Simulation summary

an extra Zn atom in amorphous silicon oxycarbide with 9% C and no H, charge +1, Fermi level at mid-gap, mean over cells' lowest sites
functional: r2SCAN+rVV10 on r2SCAN geometries
remark: not checked against measurements; the glass is a bond-switching model
heat of solution relative to bulk Zn: 2.00 eV
solution energy referenced to the isolated Zn atom: 0.31 eV

β-Si3N4 (P63/m), C on N's site next to interstitial H, charge 0, Cs symmetry, local vibrational mode: the 2nd highest of 2, a bend or wag of H across its bond to C
functional: r2SCAN
remark: may lie within the host's longitudinal optical band
Δω_harm (¹²C→¹³C at defect C): -7.8 cm-1

amorphous SiO2 with 4.1 OH per nm², HfI4 adsorbed on a full inhibitor layer of bis(dimethylamino)dimethylsilane (bound by SiMe2(NMe2)2 + H* → SiC4H12N* + C2H7N; 2.1 per nm²), less one molecule per cell,, 1.45 nm² cell
functional: transition-state theory on rev-vdW-DF2//r2SCAN+rVV10
remark: not checked against measurements; one patch of a glass that a learned potential made; the reference layer relaxed to a lower form; the slab has a lower form; with estimated vibrations
Arrhenius activation energy Ea,des for desorption of the intact molecule, T = 250 °C: 0.56 eV
decadic logarithm of the molecular desorption rate constant in s⁻¹ at 150 °C: 11.7
decadic logarithm of the molecular desorption rate constant in s⁻¹ at 250 °C: 13.0

the reaction CHCC(O)CHCCC* → CHCC(O)CHC* + C2* on Ir(211)
functional: r2SCAN+rVV10//rev-vdW-DF2
remark: not checked against measurements
ΔrE for separately adsorbed species: -0.88 eV

hydroxylated monoclinic HfO₂(1̄11) surface with 2.3 terminal and 2.3 bridging OH groups per nm², reaction OH* + aniline → NHPh* + H2O, 1.31 nm² supercell, gas pressure 10 Pa
functional: transition-state theory on r2SCAN+rVV10
remark: this method missed its lab check on sticking probabilities; a lower path may exist; an unconfirmed saddle; with estimated vibrations
log10 of the site-normalised net rate (s⁻¹) at 150 °C, parallel reactions not considered: -4.3
log10 of the site-normalised net rate (s⁻¹) at 250 °C, parallel reactions not considered: -0.4
log10 of the site-normalised net rate (s⁻¹) at 350 °C, parallel reactions not considered: 1.3
log10 of the site-normalised net rate (s⁻¹) at 450 °C, parallel reactions not considered: 1.5

melt-quenched amorphous InGaZnO₄ (quench rate 3 K/ps), O atom (bonded to 2 Ga and 1 Zn at 1.87 to 1.92 Å), defect-free, melt-quenched sample 4
functional: r2SCAN with semicore states
remark: such values missed their lab check; a learned potential made the glass
¹⁷O quadrupolar coupling constant C_Q: 5.57 MHz

wurtzite AlN alloyed with Sc at 33.3% of the cation sites, biaxially strained (-1%) (0001) film, single Al₃₂Sc₁₆N₄₈ SQS, coherent polarization reversal through the layered hexagonal phase
functional: LDA
remark: not checked against measurements
polarization switching barrier: 246.0 meV per formula unit
energy of the switched state referenced to the as-built state, dopants staying on the same sites: 1.3 meV per formula unit

Sc on Mo's site in free-standing monolayer 2H-MoSe2
functional: HSE06
remark: not checked against measurements
formation energy for charge state q = 0, with μ_Sc from hexagonal close-packed Sc and μ_Mo from body-centered cubic Mo: 0.04 eV

interstitial F in amorphous In-Ga-Zn oxide (In:Ga:Zn = 2:1:2), at a site where it rests at charge -1 as a fluoride ion, with F bonded to In at 2.12 Å, Zn at 2.39 Å, In at 2.48 Å, Fermi level at the conduction band minimum, against ½F2
functional: HSE06 (relaxed in HSE06)
remark: a learned potential made the glass; not checked against measurements; one site in one model
formation energy of the defect in the -1 charge state: -3.32 eV

COOH* dissociation into CO* and OH* on the Co/Si-terminated CoSi₂(110) surface
functional: optB88-vdW//rev-vdW-DF2
remark: the same calculation in rev-vdW-DF2 missed its lab check; the saddle is mainly another motion than the bond's breaking
transition-state energy relative to the adsorbed reactant: 0.78 eV

Li (Fm-3m), averaged over orientations, single crystal with fully diffuse surfaces
functional: PBEsol + a Boltzmann size-effect model
electrical resistivity as a 5 nm thin film at 295 K: 19.1 micro-ohm cm
electrical resistivity as a 10 nm thin film at 295 K: 14.5 micro-ohm cm
electrical resistivity as a 20 nm thin film at 295 K: 12.0 micro-ohm cm
electrical resistivity as a 50 nm thin film at 295 K: 10.6 micro-ohm cm

the gas-phase dissociative ionization e⁻ + Al(tBu)2 → Al(tBu) + tBu⁺ + 2 e⁻
functional: ωB97M-V//ωB97X-D3(BJ)
remark: not checked against measurements
thermochemical threshold at 0 K: 7.84 eV

isolated system of one neutral lithium atom and one neutral strontium atom, positive sign corresponds to δ+ on Sr, lowest electronic state obtained
functional: scalar-relativistic r2SCAN
dipole moment at R = 0.1 Å: 0.17 D
dipole moment at R = 0.125 Å: 0.01 D
dipole moment at R = 0.15 Å: -0.07 D
dipole moment at R = 0.2 Å: -0.02 D
dipole moment at R = 0.25 Å: 0.14 D
dipole moment at R = 0.3 Å: 0.14 D

monoclinic Hf₀.₅Zr₀.₅O₂ (P21/c) alloyed with In and Ta at 12.5% and 12.5% of the metal sites, respectively, zero pressure, one Hf₁₂Zr₁₂In₄Ta₄O₆₄ SQS
functional: r2SCAN+rVV10
remark: not checked against measurements
bulk modulus (Voigt–Reuss–Hill average): 166 GPa
isotropic aggregate shear modulus, (GV + GR)/2: 91 GPa

inward diffusion of O at the Ru(0001) surface, the most weakly bound atom of an adsorbed layer of 5.2 O atoms/nm² (3 per cell), with the others left on the surface, from its most stable site on the surface to that up to 2.15 Å deep
functional: RPBE on rescaled rev-vdW-DF2 geometries
remark: not checked against measurements
zero-point-exclusive overall barrier height: 3.96 eV

O diffusion along the coincidence interface of Rh(111) with two sheets of graphene, near-coincidence match of 13:16 surface cells, in-plane rotation 13.9°, misfit accommodated by straining graphene -1.6% and -1.6%
functional: rev-vdW-DF2
remark: the same calculation in r2SCAN missed its lab check; an idealized interface
[1̄01] diffusion activation energy, migration plus any defect formation: 0.73 eV
[12̄1] diffusion activation energy, migration plus any defect formation: 0.73 eV
activation energy difference relative to bulk diffusion, along the easiest direction: -0.69 eV
lowest grain-boundary diffusion activation energy relative to bulk, including the segregation energy: -3.67 eV

isolated system of one neutral iridium atom and one neutral thallium atom, lowest state identified, spin-unrestricted SCF
functional: scalar-relativistic ωB97M-V
remark: unlike r2SCAN's
N↑ − N↓ at 0.45 Å separation: 2
N↑ − N↓ at 1.8 Å separation: 0.00

Mo (Im-3m), Br trapped at a vacancy, Br next to 14 Mo
functional: r2SCAN
remark: not checked against measurements; the small cell strains the interstitial, raising its energy
interstitial Br–vacancy binding energy without zero-point correction (positive = attractive): 8.23 eV
interstitial Br–vacancy binding energy including zero-point energy (positive = attractive): 8.26 eV

p(2×2) asymmetric-dimer reconstruction of bare Si(100), etch step CH3F(g) → CH3 (on 1 Si) + F (on 1 Si) (CH3F breaking its C-F bond), 1.18 nm² supercell
functional: transition-state theory on RPBE//r2SCAN+rVV10
remark: not checked against measurements
log10 r (r in s⁻¹ per free site) from the gas phase at 1 Torr, 25 °C: -4.4
log10 r (r in s⁻¹ per free site) from the gas phase at 1 Torr, 250 °C: -1.7
log10 r (r in s⁻¹ per free site) from the gas phase at 1 Torr, 600 °C: -0.1

hydroxylated α-Al2O3(0001), with 15.3 bridging OH per nm², reaction O-H* + O-Zr(C5H5)(NMe2)2* → (O)2Zr(C5H5)(NMe2)* + HNMe2 (later ligand exchange; following O-H* + ZrCp(NMe2)3 → O-Zr(C5H5)(NMe2)2* + HNMe2; the grafted Zr is bonded to one O and two OH of the surface), 1.37 nm² cell
functional: ωB97M-V//r2SCAN+rVV10
remark: r2SCAN+rVV10 missed its lab check on barriers; no saddle was found
overall activation energy, largest rise from any state to a later one, with desorption included: 0.57 eV

atomic N adsorbed on Si-terminated tetragonal WSi2(112)
functional: optB88-vdW//rev-vdW-DF2
remark: the same calculation in rev-vdW-DF2 missed its lab check
formation energy relative to NH₃(g) and H₂(g): -0.23 eV

amorphous MoO3 with 4.1 OH per nm² (a model of molybdenum's native oxide), carrying the product of Mo(CO)6 → Mo(CO)5* + CO, reaction Mo(CO)5* + H2 → Mo(CO)4(H2)* + CO, 1.46 nm² supercell, gas pressure 10 Pa
functional: transition-state theory on HSE06-D3(BJ)//r2SCAN+rVV10
remark: not checked against measurements; from a constrained structure, not a true saddle; its electronic state is in doubt; one patch of a glass that a learned potential made; the precursor's own reaction is doubtful; with estimated vibrations
log10 of the site-normalised net rate (s⁻¹) at 150 °C, parallel reactions not considered: -11.7
log10 of the site-normalised net rate (s⁻¹) at 250 °C, parallel reactions not considered: -8.7
log10 of the site-normalised net rate (s⁻¹) at 350 °C, parallel reactions not considered: -6.7
log10 of the site-normalised net rate (s⁻¹) at 450 °C, parallel reactions not considered: -5.2

carbon (Fd3̄m), substitutional Na impurity, lowest-energy configuration for each charge state
functional: HSE06
remark: the spin is unsure
ε(+/0) − Ev: 1.49 eV
pressure dependence of the (+1/0) level above EV, d(ET − EV)/dP: -1 meV/GPa
∂(E_CBM − ε(+1/0))/∂P: 6 meV/GPa

S_Si at the (101) twin boundary of MnP-type NiSi, substituted for Si where the boundary is most open, one solute atom per 1.01 nm² of grain boundary
functional: r2SCAN
remark: not checked against measurements
solute segregation energy, referenced to a substitutional site in bulk NiSi (negative values favour segregation): -0.31 eV

a-In-Zn-O (cation ratio In:Zn = 2:1), O atom (bonded to 3 In and 1 Zn; 2.47 Å from the defect) at interstitial H (charge -1; as H on metal; nearest metals Zn at 1.7 Å, In at 2.0 Å, Zn at 2.7 Å, In at 2.8 Å and In at 3.2 Å)
functional: r2SCAN
remark: not checked against measurements; a learned potential made the glass; usually not the lowest form at this charge; without the cell's charged background, about 0.2 eV higher per unit of positive charge; with the core hole its sign may differ
O 1s binding energy shift without final-state effects, relative to the O average in the defect-free film: 0.03 eV
initial-state ΔBE(O 1s) vs. the same atom without the defect: 0.00 eV

Ru₂Al₃ (I4/mmm)
functional: r2SCAN
remark: not checked against measurements
(ρ₀λ)_a, constant mean free path: 13.8 ×10⁻¹⁶ Ω m²
(ρ₀λ)_c, constant mean free path: 31.7 ×10⁻¹⁶ Ω m²
direction-averaged ρ₀λ product (constant mean free path approximation): 17.0 ×10⁻¹⁶ Ω m²

a-Ga-Zn-O (cation ratio Ga:Zn = 1:2), O atom (bonded to 2 Ga and 2 Zn; 3.01 Å from the defect) at an O vacancy holding two H (charge +2; as one H on metal and a hydroxyl; the missing O was bonded to 2 Ga and 1 Zn; nearest metals Ga at 1.8 Å, Ga at 1.9 Å, Zn at 2.3 Å, Zn at 2.7 Å and Zn at 3.6 Å)
functional: r2SCAN
remark: such values missed their lab check; a learned potential made the glass
¹⁷O quadrupolar coupling constant C_Q: 2.65 MHz
quadrupole asymmetry parameter η: 0.64

RP-structured Sr₅Ti₄O₁₃, (001) thin film, +0.5% in-plane biaxial strain, C2/c, ideal Ruddlesden-Popper setting with a ≤ b
functional: LDA
remark: the same calculation in PBEsol on the r2SCAN+rVV10 structure missed its lab check
clamped-ion permittivity ε∞,a: 5.87
ion-clamped dielectric constant along b: 5.87
optical permittivity ε∞ along c: 5.70

gas-phase reaction Ga(dmap)3 → Ga(dmap)2 + dmap, dmap: 1-dimethylamino-2-propoxo
functional: r2SCAN-D4//PBE0-D3(BJ)
remark: not checked against measurements
BDE_298: 349.7 kJ/mol

gas-phase reaction NH3 + SiCl(OSiH3)3 → HCl + Si(NH2)(OSiH3)3, second reactant: a molecular model of a chloride; surface modeled: silica
functional: PBE0-D3(BJ)//ωB97X-D3(BJ)
remark: not checked against measurements
reaction enthalpy ΔHr (298 K): 31.6 kJ/mol

nitrogen substituting for oxygen in amorphous indium gallium oxide with In:Ga = 1:1, O site with bonds to Ga (1.84, 1.85 Å) and In (2.18 Å) before defect formation, εF at the CBM, μ = ½E(N₂) and ½E(O₂)
functional: r2SCAN
remark: a learned potential made the glass; not checked against measurements, and a related check on crystals missed; a single hole may be bound too weakly; one site in one model
formation energy of the defect in the 0 charge state: 4.61 eV

STO (Pm3̄m), cubic perovskite, (001)[110] shear, remaining stress components relaxed
functional: RPBE
remark: the same calculation in r2SCAN missed its lab check; in r2SCAN the structure is unstable, or nearly so, even before it's strained; earlier instabilities weren't tested
ideal shear strength τ_max (first peak of true stress vs. strain): 27.1 GPa